Computed values

Calculations on a surface Pd atom (bonded to 9 Pd, and to Si of the adsorbate; 0.1 Å above the adsorbate-free surface's top heavy atom; one of 3 alike) beside reacted SiCl4 (split into Cl3Si (on Pd) and Cl (on Pd)) on clean Pd(111) surface (areal coverage of 0.95 per square nanometer) with PBEsol ΔSCF on r2SCAN+rVV10 geometries (remark: its lab check passed, but had no case like this; other products may be lower) yield a Pd 3d5/2 binding energy (referenced to the Fermi level, calibrated to one measured line) of 335.27 eV and a Pd 3d5/2 chemical shift referenced to the substrate's own Pd 3d5/2 line of 0.19 eV.